DFT results

## BaGeSi (P213)
r²SCAN results
volume: 26.6 Å³ per atom

## Ca3Y (Cmmm)
optPBE-vdW results
volume: 38.1 Å³ per atom

## Ti2NbAl9 (C2/m)
PET-MAD-S 1.6 (machine-learned potential) results
volume: 15.7 Å³ per atom

## FeRu2Ga (Fm-3m), under an applied pressure of 6 GPa
LAK results
remark: doubtful
volume: 13.5 Å³ per atom

## Ba3SSe2 (P-3m1), (11-20) biaxial strain, ε = -1%
PBEsol results
volume: 33.7 Å³ per atom

## MgTaOs2 (P4/mmm)
HSE06 results
volume: 15.3 Å³ per atom

## Zr6VSb2 (P-62m)
r2SCAN+rVV10 results
volume: 21.6 Å³ per atom

## ordered Ga0.8Al0.2As (I-4)
SCAN results
volume: 22.8 Å³ per atom